DFT results

crystal  theory  remark  static relative permittivity ε_r
a-Si0.64Al0.27Ca0.09O1.226N0.366  r2SCAN  a learned potential made the glass  7.09
amorphous 61.2HfO2-25Al2O3-13.7ZnO (mol%)  r2SCAN  a learned potential made the glass  14.9
amorphous Sn50Si30Hf14In6 oxide  r2SCAN  a learned potential made the glass  10.9
amorphous 85HfO2-15PbO (mol%)  r2SCAN  a learned potential made the glass  19.7